Q: What does r2SCAN give for CaCd4O5 in I4/m?
A: The lattice thermal conductivity along a at 300 K by the Boltzmann equation in r2SCAN is 7.62 W/(m K), the lattice thermal conductivity along b at 300 K by the Boltzmann equation in r2SCAN is 7.62 W/(m K), the lattice thermal conductivity along c at 300 K by the Boltzmann equation in r2SCAN is 7.23 W/(m K), the free path beyond which half of the heat is carried at 300 K by the Boltzmann equation in r2SCAN is 98.3 nm, the mean lattice thermal conductivity with one isotope of each element at 300 K by the Boltzmann equation in r2SCAN is 7.55 W/(m K) and the share of the heat-carrying phonons' scattering that is by four-phonon collisions in r2SCAN at 300 K is 16.1 %.

Q: What does r2SCAN+U give for CoFe₃P₄O₁₆ in Pm?
A: The free path beyond which half of the heat is carried at 300 K by the Boltzmann equation in r2SCAN+U is 43.3 nm, the share of the heat-carrying phonons' scattering that is by four-phonon collisions at 300 K by the Boltzmann equation in r2SCAN+U is 4.0 % and the rise in the lattice thermal conductivity in r2SCAN+U at 300 K with one isotope of each element is 0.1 %.

Q: What does G0W0 from r2SCAN (with r2SCAN's spin-orbit coupling added) give for BaBi2O(BO3)2 in P63/m?
A: The calculated least direct gap by G0W0 with spin-orbit coupling is 4.57 eV and the calculated excess of the least direct gap over the band gap by G0W0 with spin-orbit coupling is 0.00 eV.

Q: What does r2SCAN give for NbW2 in Fmmm?
A: The density is 15.49 g/cm³, the energy above competing phases is 12 meV/atom, the cohesive energy is 7.50 eV/atom and the states at Fermi level is 0.43 per eV per atom.

Task: estimate the r2SCAN result for TaFeB₃ (tantalum iron boride) in Cmcm.
Answer: volume 9 Å³/atom

Q: What does PBEsol give for a (101)-oriented surface of Ga₄Te (gallium telluride) in I4/m?
A: The surface energy is 0.2 J/m2.

Q: What does r2SCAN+rVV10 give for Cu9S5 in R-3m?
A: The net moment is 0.0 μB/atom.

Q: What does HSE06+D3 give for Ag2GeTe3 in Cmc21?
A: The energy of formation is 0.0 eV/atom.